Simulation summary

r2SCAN meta-GGA predicts that substitutional Ta on Si sites at the (131) twin boundary of C54-TiSi2 (A = 0.73 nm² per solute, unit cell set with c > b > a) (remark: not checked against measurements) has a solute segregation energy to the energetically preferred site from a substitutional site in bulk TiSi2 (negative if bound) of -1.05 eV.
r2SCAN meta-GGA gives substitutional Mo on a Si site at the C54 TiSi2(001)/Si-terminated 3C-SiC(111) coincidence interface (substituting on the most open Si site, one solute atom per 0.59 nm², matched at 3:7 surface cells, rotated by 10.7°, SiC strained by 1.6% and 1%, with a the shortest axis and c the longest) (remark: not checked against measurements; an idealized interface, with no sites tried inside the SiC) a solute binding energy relative to a substitutional site in bulk TiSi2, negative if bound of -2.80 eV.